| crystal | symmetry | theory | G [GPa] | modulus of elasticity [GPa] |
|---|---|---|---|---|
| Pd2CuAs6 | Pca21 | r2SCAN meta-GGA | 53 | 137 |
| C13Nb12W | #148 | r2SCAN meta-GGA | 211 | 518 |
| Ba3N2O12Si6 | #147 | r2SCAN meta-GGA | 47 | 118 |
| GeInLiSe4 | #82 | r2SCAN+rVV10 | 12 | 32 |
| ordered ZnTe0.8Se0.2 | #82 | r2SCAN meta-GGA | 26 | 67 |
| Sn5As6 | P-3m1 | r2SCAN meta-GGA | 23 | 57 |
| BeSnAsP | Cc | r2SCAN meta-GGA | 51 | 124 |
| Cl4Nb | #12 | r2SCAN+rVV10 | 11 | 27 |
| Al2Ir4Si2Sr | #123 | r2SCAN meta-GGA | 117 | 285 |
| ordered In2Se2.5S0.5 | #12 | r2SCAN+rVV10 | 26 | 65 |
| Ge8OsRh15 | #6 | DFT-LDA | 89 | 240 |
| Si3Ta4V | #140 | r2SCAN meta-GGA | 126 | 318 |